orthorhombic Sr₃SiO (Imma, orthorhombic) by HISS -> me* 0.14 m₀